{"formula": "α-copper(II) iodate", "xc": "r2SCAN+U", "shear modulus [GPa]": 21, "Young's modulus [GPa]": 52}
{"formula": "GdSiBO5", "sg": "P3_1", "xc": "r2SCAN meta-GGA", "free path beyond which half of the heat is carried at 300 K by the Boltzmann equation in r2SCAN [nm]": 35.3, "share of the heat-carrying phonons' scattering that is by four-phonon collisions at 300 K by the Boltzmann equation in r2SCAN [%]": 5.4}
{"formula": "TlBi3Te2I6", "sg": "Pc", "xc": "r2SCAN+rVV10", "shear modulus [GPa]": 7, "Young's modulus [GPa]": 19}
{"formula": "Zn2Si5O12 (100)", "sg": "P2_1", "xc": "r2SCAN meta-GGA", "ionization potential [eV]": 6.66}